DFT results

Al in place of Ge at the interface of NiGe(212) on Ge(001), 1.55×10¹⁴ per cm² by HSE06 hybrid DFT (remark: the contact is strongly strained; an idealized interface; the same calculation in r2SCAN failed its lab check) => energy of the substitutional solute deep inside the Ge region, relative to the primary interface site 1.09 eV, energy difference ΔE (substitutional site in the 3rd Ge atomic plane minus main interfacial site) 0.61 eV, E_rel (Ge site, NiGe atomic layer 2, main interface site = 0) 0.00 eV, site energy when replacing germanium in the interior of NiGe, with the main interface site taken as zero 0.14 eV
Mo substituting for Co at the CoSi2(001)/Si0.5Ge0.5(001) interface, 1.62×10¹⁴ cm⁻² by HSE06 hybrid DFT (remark: the contact is strongly strained; a lone dopant may differ; an idealized interface; the same calculation in r2SCAN failed its lab check) => E_rel (replacing Co, CoSi2 atomic layer 3, ref. main interface site) 0.00 eV, site energy when replacing cobalt in the interior of CoSi2, with the main interface site taken as zero 0.18 eV
P substituting for Si at the type-A NiSi2(111)/Si(111) interface, 1.95×10¹⁴ cm⁻² by r2SCAN meta-GGA (remark: a lone dopant may differ; an idealized interface; this method failed its lab check) => site energy when replacing silicon in the interior of NiSi2, with the main interface site taken as zero 0.78 eV
S in place of Si at the interface of CoSi2(001) on Si(001), with half a plane of Co, 1.69×10¹⁴ per cm² by r2SCAN meta-GGA (remark: another sort of site lies lower; the contact is strongly strained; a lone dopant may differ; an idealized interface; this method failed its lab check) => E_rel (Si site, CoSi2 atomic layer 2, main interface site = 0) 0.00 eV, site energy when replacing cobalt in the interior of CoSi2, with the main interface site taken as zero 0.95 eV, site energy when replacing silicon in the interior of CoSi2, with the main interface site taken as zero 1.07 eV
(010)-oriented TiSi contact on (110)-oriented silicon, with aluminum substituted for silicon at the interface, 1.59×10¹⁴ cm⁻² by HSE06 hybrid DFT (remark: the contact is strongly strained; an idealized interface; the same calculation in r2SCAN failed its lab check) => energy of the substitutional solute deep inside the Si region, relative to the primary interface site 1.60 eV, energy difference ΔE (substitutional site in the 3rd Si atomic plane minus main interfacial site) 1.11 eV, substitutional impurity energy in the first atomic plane of silicon, referenced to the principal interfacial site 0.00 eV, site energy when replacing silicon in the interior of TiSi, with the main interface site taken as zero 1.42 eV
MoSi2(110)/Si(001) junction with Ni replacing Mo at the interface, 1.12×10¹⁴ cm⁻² by r2SCAN meta-GGA (remark: another sort of site lies lower; an idealized interface; this method failed its lab check) => E_rel of an interstitial in bulk Si vs. the main interface site 0.93 eV, E_rel of the interface interstitial vs. the main interface site -0.75 eV, E_rel (Mo site, MoSi2 atomic layer 2, main interface site = 0) 0.00 eV, site energy when replacing molybdenum in the interior of MoSi2, with the main interface site taken as zero 1.21 eV
Mg_Ge or Mg_Si at the Si0.5Ge0.5/Ge(001) heterointerface, 1.55×10¹⁴ cm⁻² by r2SCAN meta-GGA (remark: the alloy is an ordered stand-in) => energy of the substitutional solute deep inside the Ge region, relative to the primary interface site -0.03 eV, substitutional dopant energy in the sixth germanium atomic layer from the interface, referenced to the primary interface site -0.02 eV, energy difference ΔE (substitutional site in the 3rd Ge atomic plane minus main interfacial site) 0.00 eV, substitutional impurity energy in the second atomic plane of germanium, referenced to the principal interface site 0.01 eV, substitutional impurity energy in the first atomic plane of germanium, referenced to the principal interfacial site 0.18 eV, energy with respect to the main interfacial site when replacing silicon in the first atomic layer of Si0.5Ge0.5 0.20 eV
(0001)-oriented Er3Si5 contact on (111)-oriented silicon, with antimony substituted for silicon at the interface, 1.3×10¹⁴ cm⁻² by r2SCAN meta-GGA (remark: a lone dopant may differ; an idealized interface; this method failed its lab check) => energy of the substitutional solute deep inside the Si region, relative to the primary interface site 0.76 eV, substitutional dopant energy in the sixth silicon atomic layer from the interface, referenced to the primary interface site 0.74 eV, energy difference ΔE (substitutional site in the 3rd Si atomic plane minus main interfacial site) 0.73 eV, substitutional impurity energy in the second atomic plane of silicon, referenced to the principal interface site 0.57 eV, substitutional impurity energy in the first atomic plane of silicon, referenced to the principal interfacial site 0.05 eV, E_rel (Si site, Er3Si5 atomic layer 2, main interface site = 0) 0.00 eV
(10-11)-oriented Ti5Si3 contact on (001)-oriented silicon, with aluminum substituted for silicon at the interface, 1.69×10¹⁴ cm⁻² by HSE06 hybrid DFT (remark: another sort of site lies lower; a nearly equal site gives another shift; the contact is strongly strained; an idealized interface; the same calculation in r2SCAN failed its lab check) => energy of the substitutional solute deep inside the Si region, relative to the primary interface site 1.49 eV, energy difference ΔE (substitutional site in the 3rd Si atomic plane minus main interfacial site) 0.00 eV, substitutional impurity energy in the second atomic plane of silicon, referenced to the principal interface site 0.09 eV, site energy when replacing silicon in the interior of Ti5Si3, with the main interface site taken as zero 1.87 eV
Ga- or In-site Sn at the In0.5Ga0.5P-on-GaAs(001) interface, 1.56×10¹⁴ cm⁻² by HSE06 hybrid DFT => site energy when replacing gallium in the interior of GaAs, with the main interface site taken as zero 0.06 eV, relative energy E_rel at the gallium site in the 4th atomic plane of GaAs (main interface site as reference) 0.01 eV, E_rel (Ga site, GaAs atomic layer 2, main interface site = 0) 0.00 eV, site energy when replacing gallium in the interior of In0.5Ga0.5P, with the main interface site taken as zero 0.12 eV
hydrogen interstitial at the Ti5Si3(10-11)/Si(001) interface, 1.69×10¹⁴ cm⁻² by HSE06 hybrid DFT (remark: the contact is strongly strained; an idealized interface; the same calculation in r2SCAN failed its lab check) => E_rel of an interstitial in bulk Si vs. the main interface site 2.51 eV, E_rel of the interface interstitial vs. the main interface site 0.00 eV, energy of the interstitial configuration in the interior of the Ti5Si3 layer, measured from the primary interface site 0.05 eV
Pt2Si(001) contact to Si(001) with aluminum substituted for silicon at the interface, 1.69×10¹⁴ cm⁻² by r2SCAN meta-GGA (remark: the contact is strongly strained; an idealized interface; this method failed its lab check) => energy of the substitutional solute deep inside the Si region, relative to the primary interface site 1.29 eV, energy at the substitutional site in the seventh Si atomic layer relative to the main interface site 1.20 eV, energy difference ΔE (substitutional site in the 3rd Si atomic plane minus main interfacial site) 0.84 eV, substitutional impurity energy in the second atomic plane of silicon, referenced to the principal interface site 0.93 eV, substitutional impurity energy in the first atomic plane of silicon, referenced to the principal interfacial site 0.73 eV, energy with respect to the main interfacial site when replacing silicon in the first atomic layer of Pt2Si 0.00 eV
Ge- or Si-site Sb at the SiO2-on-Si0.5Ge0.5(001) interface, 1.62×10¹⁴ cm⁻² by HSE06 hybrid DFT (remark: a nearly equal site gives another shift; energies inside the oxide are probably several eV too high; an idealized interface; this method failed its lab check) => site energy when replacing germanium in the interior of Si0.5Ge0.5, with the main interface site taken as zero -0.15 eV, E_rel (replacing Ge, Si0.5Ge0.5 atomic layer 3, ref. main interface site) 0.00 eV, site energy when replacing silicon in the interior of SiO2, with the main interface site taken as zero 5.12 eV
O as an interstitial at the interface of NiSi2(001) on Si(001), 1.69×10¹⁴ per cm² by r2SCAN meta-GGA (remark: a lone dopant may differ; an idealized interface; this method failed its lab check) => E_rel of an interstitial in bulk Si vs. the main interface site 0.23 eV, E_rel of the interface interstitial vs. the main interface site 0.00 eV, energy of the interstitial configuration in the interior of the NiSi2 layer, measured from the primary interface site 1.67 eV, site energy when replacing silicon in the interior of NiSi2, with the main interface site taken as zero 1.96 eV
Ga- or In-site Mg at the In0.25Ga0.75N-on-GaN(0001) interface, 2.85×10¹⁴ cm⁻² by r2SCAN meta-GGA => site energy when replacing gallium in the interior of In0.25Ga0.75N, with the main interface site taken as zero -0.02 eV, site energy when replacing indium in the interior of In0.25Ga0.75N, with the main interface site taken as zero -0.02 eV
NiSi(001) contact to Si(001) with bismuth substituted for silicon at the interface, 1.12×10¹⁴ cm⁻² by r2SCAN meta-GGA (remark: the contact is strongly strained; a lone dopant may differ; an idealized interface; this method failed its lab check) => energy of the substitutional solute deep inside the Si region, relative to the primary interface site 1.43 eV, energy at the substitutional site in the seventh Si atomic layer relative to the main interface site 1.19 eV, energy difference ΔE (substitutional site in the 3rd Si atomic plane minus main interfacial site) 0.52 eV, substitutional impurity energy in the second atomic plane of silicon, referenced to the principal interface site 0.07 eV, substitutional impurity energy in the first atomic plane of silicon, referenced to the principal interfacial site 0.00 eV, E_rel (Si site, NiSi atomic layer 2, main interface site = 0) 0.07 eV
La in place of Ti at the interface of C49-TiSi2(021) on Si(110), 1.19×10¹⁴ per cm² by HSE06 hybrid DFT (remark: the contact is strongly strained; an idealized interface; the same calculation in r2SCAN failed its lab check) => relative energy of the substitutional impurity on the Ti site in the third atomic layer of C49-TiSi2, referenced to the main interface site 0.00 eV, energy cost of moving the impurity from the main interface site to a substitutional Ti site in the bulk of C49-TiSi2 3.26 eV
(110)-oriented WSi2 contact on (001)-oriented silicon, with selenium substituted for silicon at the interface, 1.12×10¹⁴ cm⁻² by r2SCAN meta-GGA (remark: an idealized interface; this method failed its lab check) => energy of the substitutional solute deep inside the Si region, relative to the primary interface site 1.98 eV, energy at the substitutional site in the seventh Si atomic layer relative to the main interface site 1.83 eV, energy difference ΔE (substitutional site in the 3rd Si atomic plane minus main interfacial site) 0.56 eV, substitutional impurity energy in the first atomic plane of silicon, referenced to the principal interfacial site 0.00 eV, energy with respect to the main interfacial site when replacing silicon in the first atomic layer of WSi2 0.27 eV, site energy when replacing silicon in the interior of WSi2, with the main interface site taken as zero 2.91 eV
Al in place of Si at the interface of Er3Si5(0001) on Si(111), 1.3×10¹⁴ per cm² by r2SCAN meta-GGA (remark: an idealized interface; this method failed its lab check) => site energy when replacing silicon in the interior of Er3Si5, with the main interface site taken as zero -0.05 eV
Bi replacing As at the interface between Al0.5Ga0.5As and the GaAs(001) substrate, 1.56×10¹⁴ cm⁻² by r2SCAN meta-GGA => site energy when replacing arsenic in the interior of GaAs, with the main interface site taken as zero 0.00 eV, energy change on moving the impurity from the main interface site to the As site in the 7th atomic layer of GaAs 0.00 eV, E_rel (replacing As, GaAs atomic layer 3, ref. main interface site) 0.00 eV, energy with respect to the main interfacial site when replacing arsenic in the first atomic layer of GaAs 0.09 eV, E_rel (As site, Al0.5Ga0.5As atomic layer 2, main interface site = 0) 0.19 eV, site energy when replacing arsenic in the interior of Al0.5Ga0.5As, with the main interface site taken as zero 0.19 eV
P_Si substitutional defect at the interface of beta-Si3N4 on Si(111), 1.95×10¹⁴ cm⁻² by r2SCAN meta-GGA (remark: another sort of site lies lower; a nearly equal site gives another shift; energies inside the insulator are largely the cost of charging the slab; an idealized interface; this method failed its lab check) => relative energy of a dopant substituting for Si in bulk beta-Si3N4 (main interface site = 0) 4.21 eV, relative energy of a dopant substituting for N in bulk beta-Si3N4 (main interface site = 0) 2.34 eV
interstitial hydrogen at the interface between SiO2 and Si(001), in a structural model that includes a dimer, 1.69×10¹⁴ cm⁻² by HSE06 hybrid DFT (remark: energies inside the oxide are probably several eV too high; an idealized interface; this method failed its lab check) => E_rel of an interstitial in bulk Si vs. the main interface site 0.84 eV, E_rel of the interface interstitial vs. the main interface site 0.00 eV, interface O-site substitution energy relative to the main interface site -0.07 eV, energy of the interstitial configuration in the interior of the SiO2 layer, measured from the primary interface site 1.35 eV
(110)-oriented PtSi contact on (111)-oriented silicon, with arsenic substituted for silicon at the interface, 1.3×10¹⁴ cm⁻² by HSE06 hybrid DFT (remark: a nearly equal site gives another shift; an idealized interface; the same calculation in r2SCAN failed its lab check) => energy of the substitutional solute deep inside the Si region, relative to the primary interface site 0.55 eV, energy difference ΔE (substitutional site in the 3rd Si atomic plane minus main interfacial site) 0.30 eV, substitutional impurity energy in the first atomic plane of silicon, referenced to the principal interfacial site 0.00 eV, site energy when replacing silicon in the interior of PtSi, with the main interface site taken as zero 1.14 eV
substitutional Zr on the Ni site at the NiSi2(111)/Si(111) interface, type A orientation, 1.95×10¹⁴ cm⁻² by r2SCAN meta-GGA (remark: another sort of site lies lower; an idealized interface; this method failed its lab check) => E_rel of an interstitial in bulk Si vs. the main interface site 1.12 eV, energy of the substitutional solute deep inside the Si region, relative to the primary interface site 0.97 eV, E_rel of the interface interstitial vs. the main interface site -0.89 eV, E_rel (Ni site, NiSi2 atomic layer 2, main interface site = 0) 0.00 eV, E_rel (replacing Si, NiSi2 atomic layer 3, ref. main interface site) -0.86 eV, site energy when replacing silicon in the interior of NiSi2, with the main interface site taken as zero -1.05 eV